Task: estimate the r²SCAN on r²SCAN+rVV10 geometries result for the adsorbed product of the step O-H* + SiH2(NEt2)2 → O-SiH2(NEt2)* + HNEt2 on (-111)-oriented monoclinic HfO<sub>2</sub> after surface hydroxylation (2.3 × 10¹⁴ terminal and 2.3 × 10¹⁴ bridging OH groups/cm²) (coverage 0.76 per nm²) (remark: the product may have lower forms).
Answer: shift of the vacuum level by the adsorbate (relative to the adsorbate-free surface) -0.34 eV

Q: What does r²SCAN on r²SCAN+rVV10 geometries give for the adsorbed product of the step O-Sb(OEt)2* + Se(SiMe3)2 → O-Sb(OEt)(Se(SiMe3))* + SiMe3(OEt) (earlier: Sb(OEt)3 binds at O-H and loses OEt as EtOH) on silanol-terminated SiO<sub>2</sub> (α-cristobalite, (101) face) with 4.9 single ≡Si–OH sites per nm² (coverage 0.61 per nm²) (remark: the product may have lower forms)?
A: The shift of the vacuum level by the adsorbate (relative to the adsorbate-free surface) is -0.45 eV.

Task: estimate the r²SCAN on r²SCAN+rVV10 geometries result for intact adsorbed tBuCOOH on Si<sub>3</sub>N<sub>4</sub>(0001) (β phase, NH<sub>2</sub>: 6.0 nm⁻², NH: 6.0 nm⁻²) (coverage 0.67 per nm²).
Answer: shift of the vacuum level by the adsorbate (relative to the adsorbate-free surface) 0.41 eV